Simulation summary

Cd2OTe in I-42d | HSE06 with spin-orbit coupling where it matters, at 300 K | hole density-of-states effective mass (HSE06) 2.92 m_0
In<sub>5</sub>AgSe<sub>4</sub>S<sub>4</sub> in P-42m | HSE06 with spin-orbit coupling where it matters, at 300 K | hole density-of-states effective mass (HSE06) 3.86 m_0
zinc pyroarsenate (Zn<sub>2</sub>As<sub>2</sub>O<sub>7</sub>) in C2/m | HSE06 with spin-orbit coupling where it matters, at 300 K | hole density-of-states effective mass (HSE06) 2.22 m_0
Cd<sub>3</sub>AsI<sub>2</sub>Cl in Pm | HSE06 | hole density-of-states effective mass (HSE06) 0.84 m_0 | density of states effective mass for electrons m<sub>de</sub> with the HSE06 hybrid functional 0.18 m_0 | valence-band N<sub>v</sub>*K* at the HSE06 level 2.4 | m<sub>h</sub>* in the lightest direction (HSE06) 0.19 m_0 | largest principal hole effective mass (HSE06) 5.25 m_0 | minimum vertical separation between the two highest valence bands near the VBM (HSE06) 0.20 eV
chalcopyrite CdSiAs2 in I-42d | HSE06 with spin-orbit coupling where it matters, at 300 K | hole density-of-states effective mass (HSE06) 0.29 m_0
VCu<sub>3</sub>Se<sub>2</sub>S<sub>2</sub> in Cmm2 | HSE06 with spin-orbit coupling where it matters, at 300 K | hole density-of-states effective mass (HSE06) 0.69 m_0 | density of states effective mass for electrons m<sub>de</sub> with the HSE06 hybrid functional 3.50 m_0
SnZrO<sub>3</sub> in R-3 | HSE06 with spin-orbit coupling where it matters, at 300 K | hole density-of-states effective mass (HSE06) 0.57 m_0
AlNaS<sub>2</sub> in I-42d | HSE06 with spin-orbit coupling where it matters, at 300 K | hole density-of-states effective mass (HSE06) 1.55 m_0
Al<sub>2</sub>GaN<sub>3</sub> in Cm | HSE06 | hole density-of-states effective mass (HSE06) 2.63 m_0 | valence-band N<sub>v</sub>*K* at the HSE06 level 1.7 | m<sub>h</sub>* in the lightest direction (HSE06) 1.31 m_0 | largest principal hole effective mass (HSE06) 3.05 m_0 | minimum vertical separation between the two highest valence bands near the VBM (HSE06) 0.01 eV | assured HSE06 complexity factor for holes 1.7
Sn<sub>2</sub>BaP<sub>2</sub> in R-3m | HSE06 | hole density-of-states effective mass (HSE06) 0.28 m_0 | valence-band N<sub>v</sub>*K* at the HSE06 level 0.8 | m<sub>h</sub>* in the lightest direction (HSE06) 0.31 m_0 | largest principal hole effective mass (HSE06) 0.33 m_0 | minimum vertical separation between the two highest valence bands near the VBM (HSE06) 2.00 eV | assured HSE06 complexity factor for holes 0.8
SnHgAg<sub>2</sub>Se<sub>2</sub>S<sub>2</sub> in C2, carriers: holes | HSE06 with spin-orbit coupling where it matters, at 300 K | hole density-of-states effective mass (HSE06) 0.80 m_0
TiZr<sub>3</sub>Ba<sub>4</sub>O<sub>12</sub> in P4/mmm, carriers: holes | HSE06 with spin-orbit coupling where it matters, at 300 K | hole density-of-states effective mass (HSE06) 7.69 m_0
BeGeP2 in I-42d, carriers: holes | HSE06 with spin-orbit coupling where it matters, at 300 K | hole density-of-states effective mass (HSE06) 0.63 m_0
Ag3PSe4 in Pmn21 | HSE06 with spin-orbit coupling where it matters, at 300 K | hole density-of-states effective mass (HSE06) 2.30 m_0 | density of states effective mass for electrons m<sub>de</sub> with the HSE06 hybrid functional 0.20 m_0
corundum-type indium sulfide | HSE06 with spin-orbit coupling where it matters, at 300 K | hole density-of-states effective mass (HSE06) 3.10 m_0
Ca3Ga3TaSi2O14 in P321, carriers: holes | HSE06 with spin-orbit coupling where it matters, at 300 K | hole density-of-states effective mass (HSE06) 11.75 m_0